Simulation summary

r2SCAN predicts that B on Si's site next to interstitial C in 4H-SiC (space group P63mc) (4H polytype, charge -1, Cs symmetry) has a shortest B–C bond length at the defect of 1.482 angstrom and a total spin magnetic moment of 0 μB.
HSE06 at r2SCAN's lattice predicts that B on Si's site next to interstitial C in diamond cubic Si (space group Fd-3m) (charge 0, C2v symmetry) has a d(B–C) at the defect (64-atom host supercell, 1 k-point) of 1.472 angstrom.